crystal, symmetry, functional, result
TiNbO4, Cmmm, PBEsol+DMFT, highest long-lived on-site d-electron moment in the paramagnetic (PM) phase 0.200 μB; largest equal-time local magnetic moment of any d shell 1.444 μB; quasi-particle mass in units of the bare band mass 1.188
FePt2Ni, "P4/mmm, tetragonal", PBEsol+DMFT, highest long-lived on-site d-electron moment in the paramagnetic (PM) phase 2.815 μB; largest equal-time local magnetic moment of any d shell 2.979 μB
WTiK2N4, "I-4, tetragonal", PBEsol+DMFT, highest long-lived on-site d-electron moment in the paramagnetic (PM) phase 0.000 μB; largest equal-time local magnetic moment of any d shell 1.353 μB
Sn2Ru2LaCa, "P4mm, tetragonal", PBEsol+DMFT, highest long-lived on-site d-electron moment in the paramagnetic (PM) phase 0.080 μB; largest equal-time local magnetic moment of any d shell 1.453 μB; quasi-particle mass in units of the bare band mass 1.080
ReRhCoSi, F-43m, PBEsol+DMFT, highest long-lived on-site d-electron moment in the paramagnetic (PM) phase 0.727 μB; largest equal-time local magnetic moment of any d shell 1.514 μB; quasi-particle mass in units of the bare band mass 1.632
VLiS3, "P1, triclinic", PBEsol+DMFT, highest long-lived on-site d-electron moment in the paramagnetic (PM) phase 0.030 μB; largest equal-time local magnetic moment of any d shell 1.706 μB
FeCu2I4, "I-42m, tetragonal", PBEsol+DMFT, highest long-lived on-site d-electron moment in the paramagnetic (PM) phase 3.898 μB; largest equal-time local magnetic moment of any d shell 3.913 μB
ZrCo2Al, I4/mmm, PBEsol+DMFT, highest long-lived on-site d-electron moment in the paramagnetic (PM) phase 0.407 μB; largest equal-time local magnetic moment of any d shell 1.443 μB; quasi-particle mass in units of the bare band mass 1.785
PdGaO2, P63/mmc, PBEsol+DMFT, highest long-lived on-site d-electron moment in the paramagnetic (PM) phase 0.064 μB; largest equal-time local magnetic moment of any d shell 0.883 μB; quasi-particle mass in units of the bare band mass 1.280
TiTaCN, "Pmm2, orthorhombic", PBEsol+DMFT, highest long-lived on-site d-electron moment in the paramagnetic (PM) phase 0.168 μB; largest equal-time local magnetic moment of any d shell 1.509 μB; quasi-particle mass in units of the bare band mass 1.107
La4RuIr, Cmmm, PBEsol+DMFT, highest long-lived on-site d-electron moment in the paramagnetic (PM) phase 0.029 μB; largest equal-time local magnetic moment of any d shell 1.447 μB; quasi-particle mass in units of the bare band mass 1.010
AlMn2LaMg, "I-4m2, tetragonal", PBEsol+DMFT, highest long-lived on-site d-electron moment in the paramagnetic (PM) phase 1.644 μB; largest equal-time local magnetic moment of any d shell 2.505 μB; quasi-particle mass in units of the bare band mass 2.950